Computed values

PBEsol run on rhenium impurity at the CSL Σ5 (210)[001] symmetric tilt boundary in fcc copper, 1 solute atom per 0.86 nm² (remark: only its sign in r2SCAN was checked against measurements) finished: ΔW_sep per solute atom (Rice-Wang), as-cleaved solute site, negative for embrittlement = 1.79 eV
r²SCAN run on tetragonal Ta (tantalum) [P42/mnm], vacancy-trapped carbon, C in V_Ta at the preferred Ta site, CN = 7 Ta, neighbouring Ta pushed off lattice sites finished: nearest C–Ta separation = 2.07 angstrom, d(C–V_Ta) with the vacancy at the nearest ideal Ta site = 1.45 angstrom